Ba$_3$HfSn$_2$O$_9$ (barium hafnium tin oxide) [P4/mmm] / MACE-MPA-0 (machine-learned potential) / V/N 14.7 Å^3/atom